r²SCAN+rVV10 run on AgCd2GaTe4 in I-42m finished: ρ = 5.86 g cm⁻³, energy above the convex hull of competing phases = 6 meV per atom, cohesive energy E_c = 2.76 eV/atom
r²SCAN+U run on monoclinic MgVF₅ in C2/c finished: V/N = 12.2 Å³/atom
r²SCAN run on cubic Y₄RuGa₁₂ in Im3̄m finished: V/N = 18.5 Å³/atom
r²SCAN+rVV10 run on monoclinic In₅As₃S₃ in Cm finished: V/N = 27.5 Å³/atom
r²SCAN+rVV10 run on cubic Cd₈Te₇S in F4̄3m finished: V/N = 33.3 Å³/atom
PBEsol+DMFT at 600 K run on Mn3O4 in I41/amd finished: spectral weight on magnetic ions normalised to the total at the poorer edge of the DMFT energy gap, assigned 0 if there is no gap or a broad band sets it = 63 %
r²SCAN run on TaAs in I41md finished: elastic shear modulus = 104 GPa, Young's modulus E = 264 GPa
HSE06+D3 run on tetragonal TmAgS₂ in I4₁md (remark: 4f levels left out) finished: calculated bandgap energy = 1.92 eV
r²SCAN+rVV10 run on monoclinic InTeSe in P2₁/c finished: calculated bandgap energy = 1.03 eV
the RPA on formation and cohesion (on r²SCAN's orbitals) run on monoclinic Mg₂Si₂AsP₃ in C2 (remark: from grey As) finished: formation energy in the random phase approximation = -0.50 eV/atom
r²SCAN run on cubic perovskite BaMoO₃ in Pm3̄m finished: site magnetic moment (max.) = 0.82 μ_B, J_s = 0.00 T, unsigned degree of spin polarisation at E_F = 0.00 %, lowest energy among non-FM spin configurations, referenced to FM = -112 meV per magnetic atom
r²SCAN run on Zr2AuBe2 in P4/mbm finished: V/N = 15.7 Å³/atom
r²SCAN run on YCo2Ga3 in Cmcm finished: ρ = 7.37 g cm⁻³, energy above the convex hull of competing phases = 53 meV per atom, cohesive energy E_c = 4.09 eV/atom, N(E_F) = 0.52 per eV per atom
r²SCAN run on L12 Ni₃Cu finished: magnetization M = 0.43 μB per atom
r²SCAN run on rhombohedral Ca₂LaPt₂ in R3̄ finished: V/N = 26.4 Å³/atom
r²SCAN run on SrMn4O8 in C2/m finished: E_form = -2.25 eV/atom